formula & symmetry & functional & result \\
\hline
CdZn$_{2}$SeTe$_{2}$ & C222 & PET-OMat-S (machine-learned potential) & Hill-averaged shear modulus G$_{H}$ 20.93 GPa; Hill-averaged Young's modulus 54.69 GPa; Hill-averaged Poisson ratio 0.307; v$_{L}$ (polycrystal) 3.531 km s⁻¹; polycrystalline transverse sound velocity 1.864 km s⁻¹; Debye temperature (elastic) 208.0 K \\
Nb$_{5}$Mn & Cmmm & AM05 & density of states within about 0.4 eV of the Fermi energy 1.060 states/eV per atom \\